Q: What does BLYP give for orthorhombic YNiGe<sub>3</sub> [Cmmm]?
A: The volume is 19.5 A^3/atom.